Simulation summary

| Crystal | Space group | Case | Functional | Result |
|---|---|---|---|---|
| AlBN₂ | Cm | - | rev-vdW-DF2 | unit cell dimension a 5.674 Å; cell length b 2.723 Å; c lattice constant 4.851 Å; D_calc 3.003 g/cm3; average nearest-neighbor distance ⟨dNN⟩ 1.592 Å; lattice angle β of the conventional cell 103.8 degrees |
| SnSiO₄ | I4̄ | uniaxial strain ε = -2.4% along [001] | r²SCAN | unit cell dimension a 5.299 Å; c lattice constant 7.593 Å; D_calc 3.284 g/cm3; average nearest-neighbor distance ⟨dNN⟩ 1.677 Å; minimum first-shell distance around Si 1.625 Å; longest Si bond length in the first coordination shell 1.625 Å |